Simulation summary

[r2SCAN+rVV10] In2O3 (space group P-3m1), spin-unpolarized: formation energy per atom = -1.6 eV atom⁻¹ [experiment: In2O3 (Ia-3): formation enthalpy -907.1 kJ/mol (298 K)]
[GGA-PBEsol] Ta24Os5Ir3 (space group Im-3): formation energy per atom = -0.4 eV atom⁻¹
[r2SCAN+rVV10] KY2ThSb2Te2 (space group R-3m): formation energy per atom = -1.4 eV atom⁻¹
[r²SCAN] Rh2ZnGe (space group Fm-3m): formation energy per atom = -0.5 eV atom⁻¹
[HSE] La3ScO6 (space group R-3): formation energy per atom = -3.6 eV atom⁻¹
[r²SCAN] Sr2CoMnSi2O10 (space group P21/c): formation energy per atom = -2.6 eV atom⁻¹
[r²SCAN] YMg15 (space group P3m1): formation energy per atom = 0.0 eV atom⁻¹
[r²SCAN] CuTi6N3S6 (space group P-31m): formation energy per atom = -1.5 eV atom⁻¹
[r²SCAN] Sc5O3N3 (space group Cmcm): formation energy per atom = -2.9 eV atom⁻¹
[r2SCAN+rVV10] KTi9SnSb10 (space group P6/mmm): formation energy per atom = -0.5 eV atom⁻¹
[r2SCAN+rVV10] LiMgGeS3 (space group P-31m): formation energy per atom = -1.2 eV atom⁻¹
[r²SCAN] Th2Ir2O7 (space group Fd-3m): formation energy per atom = -2.4 eV atom⁻¹
[r2SCAN+rVV10] Bi15MoSb16Te48 (space group Cm): formation energy per atom = -0.2 eV atom⁻¹
[r2SCANh] Sr7Ag7CuHg(AsO4)8 (space group Cm): formation energy per atom = -1.7 eV atom⁻¹
[r²SCAN] Ag3AuRu2(SO4)6 (space group P-1): formation energy per atom = -1.1 eV atom⁻¹
[r²SCAN] RbAgMgCdSe4 (space group P3m1), spin-unpolarized: formation energy per atom = -0.7 eV atom⁻¹
[r2SCAN+U] NiAs2O4 (space group P42/mbc): formation energy per atom = -1.4 eV atom⁻¹
[r²SCAN] Lu2Si2O7 (space group Fd-3m): formation energy per atom = -3.3 eV atom⁻¹
[r²SCAN] SrCaBiTaO6 (space group P21): formation energy per atom = -2.8 eV atom⁻¹
[r²SCAN] Cs2Ba2HfNb2O10 (space group I4/mmm): formation energy per atom = -3.1 eV atom⁻¹
[r²SCAN] CaO2 (space group Immm), spin-unpolarized: formation energy per atom = -2.1 eV atom⁻¹ [experiment: CaO2 (I4/mmm): formation enthalpy -157.5 kcal/mol, or -2.277 eV/atom]
[r2SCAN+rVV10] Bi(SO3)F (space group P21/m): formation energy per atom = -1.6 eV atom⁻¹
[GGA-PBEsol] Ta4C2As (space group P63/mmc): formation energy per atom = -0.6 eV atom⁻¹
[r²SCAN] Ir6BeZnGa4 (space group P4mm): formation energy per atom = -0.5 eV atom⁻¹